Compound & System & Method & Remark & Reactive adsorption energy from the gas (negative if exothermic) [eV] \\
\hline
ClF3 adsorbed on silicon (100)-(2×1) with one NH2 and one H on every dimer, the NH2 groups lined up on the same side of the row & coverage 0.85 per nm², reacted: split into Cl (on Si) and 3 × F (on Si), 3 Cl-F bonds opened & RPBE-D3//r²SCAN+rVV10 & not checked against measurements; other products may be lower & -10.20 \\